First-principles data

crystal	case	theory	remark	result
substrate-free film comprising 5 (111) cation planes of the cubic ZrO2 crystal (P-43m)	with 2 × (O replaced by NH) on each face per 45 Å² cell	r2SCAN on r2SCAN+rVV10 geometries	not checked against measurements; the film left that phase as it relaxed, and what it became depends on the search; the bare film was held to its symmetry	reaction energy ΔE per replacement of O with NH on the pristine film, consuming NH3 and releasing H2O (negative if favourable) 0.982 eV
Pca2_1 HfO2 (011) slab in vacuum (8 cation layers)	polar axis c, 1×2 cell, with 1 × (F⁻ added on the positive face and O replaced by F on the negative face) per 74 Å² cell	PBEsol on r2SCAN+rVV10 geometries	not checked against measurements; includes the effect of the field from its faces' net charge; rough, as the bare film leaves this phase	surface charge-pair formation energy E_f with respect to the clean film (per pair, HF in, H2O out, favorable if negative) -0.756 eV
a free-standing (101) film of 8 cation layers cut from polar orthorhombic (Pca21) Hf0.5Zr0.5O2	polar axis c, Hf and Zr in alternate planes, with 3 H2O taken up on each face per 37 Å² cell	r2SCAN on r2SCAN+rVV10 geometries	the same calculation in r2SCAN+rVV10 missed its lab check; includes the effect of the field from its faces' net charge; it may have no barrier to the lower form; only metastable	E_ads per H2O on the clean slab (negative if exothermic) -1.461 eV